Computed values

Calculations on monoclinic LaCuZnAs$_2$ (space group Cm, No. 8) with r2SCAN+rVV10 yield a modulus of rigidity (G) of 21 GPa and a Young's modulus of 57 GPa.

Calculations on monoclinic As$_2$Se$_3$ (arsenic selenide) (space group C2, No. 5) with rev-vdW-DF2 yield a calculated density of 4.98 g/cm³ and an E$_{compound}$ − E$_{competing}$ phases of 32 meV/atom. Experiment gives As2Se3 (amorphous) a density of 4.62 g/cm³ (290 K).

With r²SCAN, we obtain for orthorhombic ordered NiTe$_{0.25}$Se$_{0.75}$ (space group Pmm2, No. 25) a total magnetic moment per atom of 0.00 Bohr magnetons per atom.

Calculations on cubic Zr$_5$Ir$_6$Ge$_6$ (space group Im$\bar{3}$m, No. 229) with PBE yield a total magnetic moment per atom of 0.00 Bohr magnetons per atom.